Simulation summary

Crystal  System  Functional  Remark  Barrier height for migration in the [0 1 0] direction [eV]
ordered crystalline ZnGaInO$_4$  Li diffusing interstitially, 1+ charge state  RPA+ on HSE06's orbitals  this method missed its lab check  0.33